First-principles data

LiAgNpBr6 [P-31c] / r2SCAN+rVV10 / net spin moment 0.33 μB per atom
YNbAsO [P4/nmm] / r2SCAN meta-GGA / net spin moment 0.00 μB per atom
Ag2NiSnF8 [P2/m] / r2SCAN+U / net spin moment 0.00 μB per atom
CsKCo2Br8 [P-1] / r2SCAN+U+rVV10 / net spin moment 0.00 μB per atom